DFT results

At the r²SCAN+D3(BJ)-ATM level, a sheet of In2Te3 [C2/m] (2 layers) shows an electron affinity χ of 4.09 eV.
According to HSE06, the (010) surface of Cu2HgGeS3Te [Cm] (4.0 Å film) has an electron affinity χ of 4.00 eV.
At the HSE06@PBE level, the (1 0 0) face of orthorhombic NaBF4 (3.4 Å film) shows an electron affinity χ of 1.28 eV.
At the HISS level, a sheet of Mo2SSe2Te [Cm] (1 layer) (remark: doubtful) shows an electron affinity χ of 3.94 eV.